{"compound": "pristine ruthenium (0001) substrate", "system": "C atom (bonded to H, 2 C and Ni; one of 4 alike) of intact adsorbed NiCp2, coverage 0.99 × 10¹⁴ cm⁻²", "method": "r2SCAN ΔSCF on r2SCAN+rVV10 geometries", "remark": "not checked against measurements; partly dissociated, with a bond stretched by over 18%", "core-level C 1s binding-energy shift (relative to C bonded to 4 H in gaseous CH4, after adding the adsorbate-free surface's work function) [eV]": -1.58, "initial-state part of the C 1s shift (relative to C bonded to 4 H in gaseous CH4, after adding the adsorbate-free surface's work function) [eV]": 2.40, "final-state (screening) part of the C 1s shift (relative to C bonded to 4 H in gaseous CH4, after adding the adsorbate-free surface's work function) [eV]": -3.98}